Li6VBr8 [Fm-3m] | PET-OMat-S (machine-learned potential) | compression modulus: 23 GPa